Simulation summary

When Ag2GeMnS4 in #82 is calculated with r²SCAN, the net magnetic moment μ is 0.0 μB/atom.
When Pt2NiIn in P4/mmm is calculated with GGA-PBEsol, the net magnetic moment μ is 0.1 μB/atom.